Simulation summary

| compound | symmetry | system | theory | remark | result |
|---|---|---|---|---|---|
| PdSi (palladium monosilicide) | P2_13 | - | DFT-PBE | - | lowest zone-center optical phonon frequency (negative if imaginary) 65.55 cm-1 |
| TiAg | P4/nmm | - | PET-OMat-S (machine-learned potential) | - | lowest zone-center optical phonon frequency (negative if imaginary) 129.7 cm-1 |
| rocksalt indium nitride | Fm-3m | under uniaxial strain of -1.6% in the [001] direction | DFT-PBE | - | lowest zone-center optical phonon frequency (negative if imaginary) 227.7 cm-1 |
| ordered Sc0.5In0.5N | R-3m | +1.5% (0001) biaxial strain | AM05 | - | lowest zone-center optical phonon frequency (negative if imaginary) 132.5 cm-1 |
| NbSe2 (niobium diselenide) | - | sheet, +2% equibiaxial in-plane strain | DFT (LDA) | - | lowest zone-center optical phonon frequency (negative if imaginary) 125.3 cm-1 |
| t-lanthanum niobate | - | (001) biaxial strain, ε_∥ = +1.5%, ε_⊥ = 0 | PET-MAD-S 1.6+D3(BJ) (machine-learned potential) | - | lowest zone-center optical phonon frequency (negative if imaginary) 87.88 cm-1 |
| Ge6SSe2Te3 | C2/m | - | PET-OMat-S (machine-learned potential) | - | lowest zone-center optical phonon frequency (negative if imaginary) -110.2 cm-1 |
| Pb2TiSnO6 | I4mm | - | MACE-MPA-0 (machine-learned potential) | - | lowest zone-center optical phonon frequency (negative if imaginary) 31.23 cm-1 |
| GaAlNP | P3m1 | - | DFT-PBEsol | - | lowest zone-center optical phonon frequency (negative if imaginary) 72.75 cm-1 |
| HfGe2SiO8 | C2/m | - | DFT (LDA) | - | lowest zone-center optical phonon frequency (negative if imaginary) -41.99 cm-1 |
| GeZnTe2 | R-3m | - | DFT (LDA) | - | lowest zone-center optical phonon frequency (negative if imaginary) 44.05 cm-1 |
| ordered Ge0.5Si0.5O2 | Cmmm | - | DFT (LDA) | - | lowest zone-center optical phonon frequency (negative if imaginary) 175.6 cm-1 |
| CsYSn2O6 | P4/mmm | - | PET-OMat-S (machine-learned potential) | - | lowest zone-center optical phonon frequency (negative if imaginary) -150.6 cm-1 |
| ordered SnS0.5Se0.5 | R-3m | (10-10) biaxial strain, ε_∥ = -3%, ε_⊥ = 0 | PET-OMAD-S (machine-learned potential) | - | lowest zone-center optical phonon frequency (negative if imaginary) 63.51 cm-1 |
| ordered WS1.5Te0.5 | Pmc2_1 | - | PBE+D3(BJ) | - | lowest zone-center optical phonon frequency (negative if imaginary) 27.09 cm-1; direction-averaged optical dielectric constant 12.99; direction-averaged n(0) 3.604 |
| LiInV2O6 | P4/mmm | - | PET-OMat-S (machine-learned potential) | - | lowest zone-center optical phonon frequency (negative if imaginary) -220.4 cm-1 |
| K2PbSnICl5 | Pmmm | - | PET-MAD-S 1.6+D3(BJ) (machine-learned potential) | - | lowest zone-center optical phonon frequency (negative if imaginary) -112.7 cm-1 |
| TiTaAl2 | Pmmm | at p = 3 GPa | DFT-PBEsol | - | lowest zone-center optical phonon frequency (negative if imaginary) 92.95 cm-1 |
| CuPt-ordered InGaSb2 | R3m | - | PET-OMat-S (machine-learned potential) | - | lowest zone-center optical phonon frequency (negative if imaginary) 31.13 cm-1 |
| CaMnBiBr | Pmm2 | - | MACE-MPA-0 (machine-learned potential) | not the ground state; doubtful: it relaxed to a cell whose proportions differ from the given one's by over 8% | lowest zone-center optical phonon frequency (negative if imaginary) 33.22 cm-1 |
| HfMoN2 | P-3m1 | - | DFT (LDA) | - | lowest zone-center optical phonon frequency (negative if imaginary) 160.8 cm-1 |
| Zn6S2Se3Te | Cm | - | Stillinger-Weber (force field) | - | lowest zone-center optical phonon frequency (negative if imaginary) 71.86 cm-1 |
| ordered In0.75Al0.25P0.25Sb0.75 | R3m | - | PET-OMat-S (machine-learned potential) | - | lowest zone-center optical phonon frequency (negative if imaginary) 34.40 cm-1 |
| AuCu3-type ThSn3 | Pm-3m | - | DFT-r2SCAN | - | lowest zone-center optical phonon frequency (negative if imaginary) 71.70 cm-1 |